Simulation summary

When decomposition of surface-bound CN into carbon and N adatoms on Pt(111) is calculated with rev-vdW-DF2 (remark: the saddle has no imaginary mode on a rigid slab; a much lower path may exist), the r(C···N) of the scissile bond in the transition structure is 1.68 Å, the net adsorbate charge at the transition state from Bader analysis is -0.79 e and the ZPE(TS) − ZPE(reactant state) is -0.03 eV.

When the reaction CHNH* → CH* + NH* on Sc/Si-terminated ScSi(010) (axes c < a < b) is calculated with rev-vdW-DF2, the r(C···N) of the scissile bond in the transition structure is 2.15 Å, the magnitude of the imaginary frequency at the transition state in the rigid-slab approximation is 495 cm^-1, the net adsorbate charge at the transition state from Bader analysis is -2.28 e and the ZPE(TS) − ZPE(reactant state) is -0.10 eV.